| crystal | case | method | remark | result |
|---|---|---|---|---|
| amorphous phase of InGaZnO₄ | reaction Zn-O + HF → Zn-F + H-O of one molecule with one Zn-O bond, at one 2.08 Å bond picked as typical, with the attacked Zn bonded to 5 O, and the leaving O to 3 Zn and 1 In at angles of 86°, 110° and 116° to the bond, in the product | r²SCAN+rVV10 | a learned potential made the glass; other bonds change too; the molecule falls apart with no barrier | Bader atomic charge Q of the attacked zinc centre 1.30 e; Bader charge of the leaving oxygen -1.28 e; AIM charge on the fluorine atom from the reactant molecule -0.80 e; Bader effective charge of the H atom that undergoes transfer 0.62 e |
| amorphous phase of Zn₂SiO₄ | reaction Zn-O + H2O → Zn-OH + H-O of one molecule with one Zn-O bond, at one 1.96 Å bond picked as typical, with the attacked Zn bonded to 4 O, and the leaving O to 1 Si and 2 Zn at angles of 113° and 121° to the bond, at the transition state | r²SCAN+rVV10 | a learned potential made the glass; other bonds change too | Bader atomic charge Q of the attacked zinc centre 1.39 e; Bader charge of the leaving oxygen -1.50 e; AIM charge on the oxygen atom from the reactant molecule -1.31 e; Bader effective charge of the H atom that undergoes transfer 0.65 e |